Computed values

Compound; Symmetry; Case; Theory; Remark; Result
Y₄PSe₂S; P2/m; -; r2SCAN+SOC; -; density of states within about 0.4 eV of the Fermi level 0.363 states/eV per atom
Ruddlesden-Popper K₃Cu₂F₇; -; -; DFT (LDA); -; "density of states within about 0.4 eV of the Fermi level 0.306 states/eV per atom; largest spin moment on one atom 0.001 μB"
Ge₂C; I4̄m2; N atom occupying a C lattice site, dopant: N, 10%; DFT (r2SCAN); doubtful: the average over energy may be far from the value at the Fermi level itself, and can even change the other way; density of states within about 0.4 eV of the Fermi level 0.109 states/eV per atom
Hf₅Ge₃; P6₃/mcm; Ag atom occupying a Hf lattice site (8-fold site), 1/20 substitution; DFT (r2SCAN); -; density of states within about 0.4 eV of the Fermi level 0.491 states/eV per atom
TiMo₂GaC₂; P6₃/mmc; Cd atom occupying a Ga lattice site, 1/8 substitution; r2SCAN+D3(BJ)-ATM; -; density of states within about 0.4 eV of the Fermi level 0.403 states/eV per atom
Hf3Zn3N; Fd-3m; Se substituting for N, 1 in 4; N12; -; density of states within about 0.4 eV of the Fermi level 0.586 states/eV per atom
CsCl-type VRu; -; Cu atom occupying a vanadium lattice site, dopant: Cu, 12.5%; DFT (r2SCAN); -; density of states within about 0.4 eV of the Fermi level 1.089 states/eV per atom
Hf₃Ta₂NbC₆; P3m1; Ti atom occupying a Hf lattice site (site 2 of 3), 1/9 substitution; DFT (r2SCAN); -; density of states within about 0.4 eV of the Fermi level 0.240 states/eV per atom